DFT results

- a-In–Ga–Zn–O with cation ratio In:Ga:Zn = 3:1:2, Zn atom (bonded to 4 O at 1.97 to 2.05 Å), defect-free, quenched sample 2: LAK on r²SCAN geometries (remark: such values missed their lab check; a learned potential made the glass) ⁶⁷Zn NMR quadrupolar coupling parameter C_Q 16.7 MHz
- a-InGaZnO4 containing one V_O (cooling rate = 3 K/ps): HISS (remark: a learned potential made the glass; not checked against measurements; leaves out sites that trap nothing; some of its traps are shallow in r2SCAN, and may ionise in a larger cell) standard deviation of the ε(+2/0) transition level across defect sites 0.47 eV, standard deviation of the (+2/0) charge transition level over sites, after any downhill hop in each charge state 0.35 eV, SD over sites of the +2/0 charge transition level, without a site change between charge states 0.41 eV
- gas-phase dissociative electron attachment e⁻ + ReO2(OMe) → ReO(OMe) + O⁻: r²SCAN-D4//ωB97X-D3(BJ) (remark: not checked against measurements) thermodynamic threshold energy at 0 K 5.73 eV
- gaseous BeI, name: beryllium monoiodide: binary-encounter-Bethe (BEB) theory on Hartree-Fock orbitals with an ωB97M-V threshold (remark: not checked against measurements) Maxwell-averaged electron ionisation rate coefficient ⟨σv⟩ at Te = 2 eV 5.8e-16 m³/s, Maxwell-averaged electron ionisation rate coefficient ⟨σv⟩ at Te = 3 eV 3.7e-15 m³/s, Maxwell-averaged electron ionisation rate coefficient ⟨σv⟩ at Te = 5 eV 1.9e-14 m³/s, Maxwell-averaged electron ionisation rate coefficient ⟨σv⟩ at Te = 10 eV 7.6e-14 m³/s
- gas-phase dissociative ionization e⁻ + dmp → (CH3)2NCH2CH2⁺ (rearranged) + CH2 + 2 e⁻, parent molecule: 3-dimethylaminopropyl radical: r²SCAN-D4//ωB97X-D3(BJ) (remark: not checked against measurements) thermodynamic threshold energy at 0 K 8.76 eV
- gaseous TaOCl2⁻, singlet, anion of: dichlorooxotantalum: PBE0-D3(BJ)//ωB97X-D3(BJ) relative electronic energy of the triplet (singlet = 0) 0.15 eV
- [In(OH)2(H2O)4]⁺ in aqueous solution, octahedral, singlet: B3LYP-D4/C-PCM with no outer waters In–OH bond length 2.051 Å, shortest In–Ow bond distance 2.307 Å, largest In–Ow bond distance 2.321 Å
- monoclinic HfO2, (Sn_Hf–F_i) defect complex, charge -3: DFT-r2SCAN QTAIM charge of a single O atom 3.0 Å away from the defect centre -1.35 e, QTAIM charge of a single Hf atom 3.2 Å away from the defect centre 2.66 e, O Bader charge averaged over 2 atoms located 3.3 Å from the center of the defect -1.33 e, QTAIM charge of a single O atom 3.4 Å away from the defect centre -1.32 e, QTAIM charge of a single O atom 3.6 Å away from the defect centre -1.35 e, QTAIM charge of a single O atom 3.7 Å away from the defect centre -1.35 e